crystal	system	theory	remark	core-level C 1s binding-energy shift (relative to C bonded to 3 C in gaseous benzaldehyde) [eV]	initial-state part of the C 1s shift (relative to C bonded to 3 C in gaseous benzaldehyde) [eV]	final-state (screening) part of the C 1s shift (relative to C bonded to 3 C in gaseous benzaldehyde) [eV]
CH3-terminated amorphous SiO2 (4.1 Si-CH3 nm⁻²)	C atom (in C7H6O; bonded to 3 C) of reacted benzaldehyde (turned into C8H9O (with CH3 from the slab, on Si)), adsorbed at an areal density of 0.69/nm²	r²SCAN ΔSCF on r²SCAN+rVV10 geometries	not checked against measurements; one small patch, and a learned potential made the glass; other products may be lower	-1.59	-0.72	-0.87